DFT results

Formula; System; Functional; Remark; NQCC C_Q for ¹⁷O [MHz]
low-density a-InGaZnO₄ (ρ = 5.24 g/cm³); "O atom (bonded to 1 In, 1 Ga and 1 Zn; 3.29 Å from the defect) at an O vacancy holding one H (charge -1; as H on metal; the missing O was bonded to 2 Ga and 1 Zn; nearest metals Ga at 1.8 Å, Ga at 1.9 Å, Zn at 2.4 Å, Zn at 3.1 Å and Zn at 3.3 Å)"; LAK on r²SCAN geometries; "such values missed their lab check; a learned potential made the glass; metals trap two of the electrons, and in HSE06 such forms are almost never as stable as charge +1"; 4.38